* gaseous OsS2⁺, doublet, cation of: osmium disulfide: r2SCAN-D4//ωB97X-D3(BJ) electronic energy difference E(quartet) − E(doublet) 0.19 eV
* gaseous RuI2(CO)⁺, doublet, cation of: carbonyldiiodoruthenium: ωB97M-V//ωB97X-D3(BJ) (remark: a ground state's spin is unsure) electronic energy difference E(quartet) − E(doublet) 0.06 eV
* gaseous RuS3⁻, doublet, anion of: ruthenium trisulfide: PBE0-D3(BJ)//ωB97X-D3(BJ) electronic energy difference E(quartet) − E(doublet) 0.09 eV
* gaseous Rh(NH3), name: amminerhodium: r2SCAN-D4//ωB97X-D3(BJ) electronic energy difference E(quartet) − E(doublet) 0.28 eV
* gaseous MoMe(CO)2, name: dicarbonyl(methyl)molybdenum: PBE0-D3(BJ)//ωB97X-D3(BJ) electronic energy difference E(quartet) − E(doublet) 0.45 eV
* gaseous PtOBr, name: bromooxoplatinum: ωB97M-V//ωB97X-D3(BJ) (remark: a ground state's spin is unsure; spin-contaminated) electronic energy difference E(quartet) − E(doublet) -0.02 eV
* gaseous PtOBr2⁻, doublet, anion of: dibromooxoplatinum: B2GP-PLYP-D3(BJ)//ωB97X-D3(BJ) electronic energy difference E(quartet) − E(doublet) 0.12 eV
* gaseous Ru(EtCp)Et⁻, doublet, anion of: ethyl(ethylcyclopentadienyl)ruthenium: B2GP-PLYP-D3(BJ)//ωB97X-D3(BJ) electronic energy difference E(quartet) − E(doublet) 0.85 eV
* gaseous TaCl(NMe2), name: chloro(dimethylamido)tantalum: r2SCAN-D4//ωB97X-D3(BJ) (remark: a ground state's spin is unsure) electronic energy difference E(quartet) − E(doublet) -0.02 eV
* gaseous IrOBr⁻, doublet, anion of: bromooxoiridium: B2GP-PLYP-D3(BJ)//ωB97X-D3(BJ) (remark: a ground state's spin is unsure; spin-contaminated) electronic energy difference E(quartet) − E(doublet) 0.11 eV
* gaseous IrO(OH)⁻, doublet, anion of: hydroxooxoiridium: r2SCAN-D4//ωB97X-D3(BJ) electronic energy difference E(quartet) − E(doublet) 0.56 eV
* gaseous NiCl2(py)⁺, doublet, cation of: dichloro(pyridine)nickel: ωB97M-V//ωB97X-D3(BJ) (remark: a ground state's spin is unsure; spin-contaminated) electronic energy difference E(quartet) − E(doublet) 0.01 eV
* gaseous RuO2Br2⁻, doublet, anion of: dibromodioxoruthenium: r2SCAN-D4//ωB97X-D3(BJ) electronic energy difference E(quartet) − E(doublet) 0.12 eV
* gaseous NiCl(NH2)⁺, doublet, cation of: amidochloronickel: PBE0-D3(BJ)//ωB97X-D3(BJ) (remark: a ground state's spin is unsure) electronic energy difference E(quartet) − E(doublet) -0.02 eV
* gaseous MoCp(OH)2, name: (cyclopentadienyl)dihydroxomolybdenum: PBE0-D3(BJ)//ωB97X-D3(BJ) (remark: a ground state's spin is unsure) electronic energy difference E(quartet) − E(doublet) -0.10 eV
* gaseous Co(CO)(NO)⁺, doublet, cation of: carbonyl(nitrosyl)cobalt: ωB97M-V//ωB97X-D3(BJ) (remark: spin-contaminated) electronic energy difference E(quartet) − E(doublet) 0.15 eV
* gaseous CoCp(C2H4)2⁺, doublet, cation of: (cyclopentadienyl)bis(ethylene)cobalt: ωB97M-V//ωB97X-D3(BJ) electronic energy difference E(quartet) − E(doublet) 0.26 eV
* gaseous Ru(allyl)I⁺, doublet, cation of: (allyl)iodoruthenium: PBE0-D3(BJ)//ωB97X-D3(BJ) (remark: a ground state's spin is unsure) electronic energy difference E(quartet) − E(doublet) -0.09 eV
* gaseous HfCpMe⁻, doublet, anion of: (cyclopentadienyl)(methyl)hafnium: r2SCAN-D4//ωB97X-D3(BJ) electronic energy difference E(quartet) − E(doublet) 0.23 eV
* gaseous RuCp, name: (cyclopentadienyl)ruthenium: r2SCAN-D4//ωB97X-D3(BJ) electronic energy difference E(quartet) − E(doublet) 0.28 eV
* gaseous RuCpCl⁻, doublet, anion of: chloro(cyclopentadienyl)ruthenium: B2GP-PLYP-D3(BJ)//ωB97X-D3(BJ) (remark: a ground state's spin is unsure) electronic energy difference E(quartet) − E(doublet) 0.32 eV
* gaseous Hf(NH3)⁺, doublet, cation of: amminehafnium: ωB97M-V//ωB97X-D3(BJ) electronic energy difference E(quartet) − E(doublet) 0.61 eV
* gaseous MoCp2Cl2⁻, doublet, in loosely held pieces, anion of: dichlorobis(cyclopentadienyl)molybdenum: B2GP-PLYP-D3(BJ)//ωB97X-D3(BJ) electronic energy difference E(quartet) − E(doublet) 0.53 eV
* gaseous RhOF⁺, doublet, cation of: fluorooxorhodium: r2SCAN-D4//ωB97X-D3(BJ) electronic energy difference E(quartet) − E(doublet) 0.27 eV
* gaseous PdCp(NH2)⁺, doublet, cation of: amido(cyclopentadienyl)palladium: PBE0-D3(BJ)//ωB97X-D3(BJ) electronic energy difference E(quartet) − E(doublet) 0.45 eV
* gaseous FeCpH(CO)2⁺, doublet, cation of: dicarbonyl(cyclopentadienyl)hydridoiron: ωB97M-V//ωB97X-D3(BJ) electronic energy difference E(quartet) − E(doublet) 0.16 eV
* gaseous Rh(OMe)⁻, doublet, anion of: methoxorhodium: PBE0-D3(BJ)//ωB97X-D3(BJ) (remark: a ground state's spin is unsure) electronic energy difference E(quartet) − E(doublet) -0.01 eV
* gaseous MoBr2(CO)3⁺, doublet, cation of: dibromotricarbonylmolybdenum: B2GP-PLYP-D3(BJ)//ωB97X-D3(BJ) electronic energy difference E(quartet) − E(doublet) 0.51 eV
* gaseous TaFCl2⁻, doublet, anion of: dichlorofluorotantalum: B2GP-PLYP-D3(BJ)//ωB97X-D3(BJ) electronic energy difference E(quartet) − E(doublet) 0.31 eV
* gaseous LaCp⁻, doublet, anion of: (cyclopentadienyl)lanthanum: PBE0-D3(BJ)//ωB97X-D3(BJ) electronic energy difference E(quartet) − E(doublet) 0.35 eV
* gaseous ZrH2⁻, doublet, anion of: zirconium dihydride: ωB97M-V//ωB97X-D3(BJ) electronic energy difference E(quartet) − E(doublet) 0.21 eV
* gaseous W(CO)3(PH3)⁺, doublet, cation of: tricarbonyl(phosphine)tungsten: PBE0-D3(BJ)//ωB97X-D3(BJ) electronic energy difference E(quartet) − E(doublet) 0.42 eV